Computed values

tau-MnAl in P4/mmm by DFT-r2SCAN → volume 13 Å³/atom
orthorhombic HgZn4S3Se2 in Imm2 by Stillinger-Weber (force field) → volume 22 Å³/atom
Li2YScSe4 in P2/m by SevenNet-0 (machine-learned potential) → volume 22 Å³/atom
TiZrSnSe6 in P312 by rev-vdW-DF2 → volume 25 Å³/atom